DFT results

r2SCAN predicts that Li3AlN2 (space group #224) has a bulk modulus of 133 GPa.

PBE gives SmRuSi (space group #129) an energy of formation of -0.8 eV/atom.

r2SCAN predicts that CaMn2OsO6 (space group P1) has an energy of formation of -2.0 eV/atom.

r2SCAN gives LaH3 (space group #225) a shear modulus of 33 GPa and a Young's modulus of 87 GPa.

r2SCAN+rVV10 gives BaC2 (space group #15) a bulk modulus of 43 GPa.

PBEsol+DMFT at 600 K with a fixed double counting predicts that BaMnCoP2 (space group #129) (double counting: fixed, kelvin: 600) has a magnetic ions' share of the states at the poorer edge of the gap by DMFT, taken as 0 if there is no gap or a wide band sets it of 0.0 %.

r2SCAN+U gives natisite-type Li2VSiO5 a density of 3.21 g/cm³ and an energy above competing phases of -5 meV/atom.

r2SCAN+rVV10 predicts that CsCr2F6 (space group P212121) (remark: the magnetic order is undecided) has a largest atomic moment of 3.03 μB, a magnetisation of 0.00 T and a lead of parallel spins over the best other order of -1 meV per magnetic atom.